DFT results

With PET-OMAD-S (machine-learned potential), we obtain for InAu₂Sb (R3̄m, No. 166) a formation energy per atom of 0.0 eV atom⁻¹. With PET-OMat-S (machine-learned potential), we obtain for NaAlSe₂ (I4̄2d, No. 122) a C44 of 17.15 GPa, a Poisson's ratio (Hill) of 0.341, a polycrystalline longitudinal elastic wave velocity v_l of 3.668 km/s, an isotropic aggregate V_S of 1.804 km/s and an elastic-constant Debye temperature T_D of 200.6 K. With DFT (PBEsol), we obtain for a (010) slab of NbFeP (Pnma, No. 62) (3.6 Å thick film) a calculated E_g of 0.0 eV. With MS-B86bl, we obtain for a neutral Ga vacancy (site 3 of 3) in Hf4PtGa3 (Pmm2) (32-atom cell, from the pure elements) (remark: doubtful: it includes the strain energy of another functional's geometry) a formation energy of 2.9 eV. Calculations on a (100) slab of La₄Sn₂O (I4/mmm, No. 139) (7.2 Å thick film) with HSE12s (remark: doubtful: it includes the strain energy of another functional's geometry) yield a surface energy per unit area of 0.9 J m⁻². Calculations on a neutral tellurium vacancy (VTe) (5-fold site) in CaLa₆Te₈ (I4/mmm, No. 139) (30-atom cell, chemical potentials of the pure elements) with hybrid DFT (HSE06) (remark: doubtful: it includes the strain energy of another functional's geometry) yield a formation energy of 4.4 eV. Calculations on substitutional phosphorus on the oxygen site (PO) (6-fold site) in SrCu₂O₃ (Cmmm, No. 65) (substituted fraction x = 1/18) with hybrid DFT (HSE06) yield a substitutional energy of 4.9 eV. Calculations on Ag₂HgSnS₃Te (Cm, No. 8) with r2SCAN+D3(BJ)-ATM+SOC yield a calculated E_g of 0.1 eV. Calculations on La₂Ni₃IrGe₄ (P4mm, No. 99) with hybrid DFT (HSE06) yield a DOS near E_F (about ±0.4 eV) of 0.471 states/eV per atom. Calculations on Ga2BP2As (I-4m2) with DFT (PBEsol) yield a calculated E_g of 0.3 eV. With r2SCAN+D3(BJ)-ATM, we obtain for a neutral oxygen vacancy (VO) in CaRu₂O₆ (P3̄1m, No. 162) (27-atom cell, chemical potentials of the pure elements) (remark: doubtful: the cells may be in different spin or electronic states, so their differences needn't come from the stated change) a formation energy of 1.3 eV. Calculations on a neutral oxygen vacancy (VO) (site 3 of 4) in O₂I (P2₁/c, No. 14) (24-atom simulation cell, O-rich chemical potentials) with r2SCAN+D3(BJ) yield a formation energy of 1.0 eV. With r2SCAN+D3(BJ), we obtain for a neutral platinum vacancy (VPt) (site 1 of 2) in HfPt₄Se₁₀ (P3̄m1, No. 164) (45-atom simulation cell) a DOS near E_F (about ±0.4 eV) of 0.187 states/eV per atom. Calculations on Hf₂TiRh₃ (P4/mmm, No. 123) with OFR2 (remark: doubtful: it includes the strain energy of another functional's geometry) yield a formation energy per atom of -0.8 eV atom⁻¹. Calculations on a (110) slab of YSc₂In₂N₅ (I4/mmm, No. 139) (9.3 Å thick film) with hybrid DFT (HSE06) yield a calculated E_g of 1.2 eV. Calculations on a neutral potassium self-interstitial (Kᵢ) in CsK₂CdF₅ (Immm, No. 71) (36-atom cell, chemical potentials of the pure elements) with DFT (LDA) (remark: doubtful: it includes the strain energy of another functional's geometry) yield a formation energy of -0.1 eV. Calculations on the (010) surface of CaTiF6 (C2/m) (11.6 Å film) with HISS yield a calculated minimum direct band gap of 7.069 eV. Calculations on neutral chlorine on the palladium site (ClPd) in K₂PdF₃Cl (Amm2, No. 38) (28-atom cell, chemical potentials of the pure elements) with SevenNet-l3i5 (machine-learned potential) yield a formation energy of 1.8 eV. Calculations on substitutional carbon on the oxygen site (CO) in LaYSbO₂ (I4mm, No. 107) (substituted fraction x = 1/10) with DFT (r2SCAN) yield a DOS near E_F (about ±0.4 eV) of 0.333 states/eV per atom. With r2SCAN+D3(BJ), we obtain for a neutral Te vacancy (site 3 of 3) in Hf2TiSe3Te3 (P3m1) (36-atom cell) an average nearest-neighbor outward relaxation at the defect site of 0.338 Å and a maximum change in position of a host atom of 0.366 Å. With HSE12s, we obtain for the (11-20) surface of NiB4 (R-3m) (10.1 Å film) a DOS near E_F (about ±0.2 eV) of 0.149 states/eV per atom. Calculations on substitutional arsenic on the titanium site (AsTi) (site 2 of 2) in D024 TiPd₃ (x_As = 8.33%) with AM05 (remark: doubtful: the average over energy may be far from the value at the Fermi level itself, and can even change the other way) yield a DOS near E_F (about ±0.4 eV) of 0.425 states/eV per atom. Calculations on a neutral platinum vacancy (VPt) in Ir₃PtAl₄ (P4/mmm, No. 123) (32-atom simulation cell) with DFT (LDA) yield a DOS near E_F (about ±0.4 eV) of 0.224 states/eV per atom. When HgSe (F-43m) is measured, the formation enthalpy is -10.4 kcal/mol, or -0.225 eV/atom (298 K). Calculations on HgSe (Pmn21) with DFT (r2SCAN) yield a formation energy per atom of -0.2 eV atom⁻¹.